Computed values

1. (1 1 0) Ca5Mg4Y surface (P4/mmm, No. 123), 10.9 Å thick layer: r2SCAN meta-GGA nearest-neighbor distance averaged over all atoms 3.309 Å, slab thickness between the outermost nuclei 9.081 Å, smallest interatomic separation 3.243 Å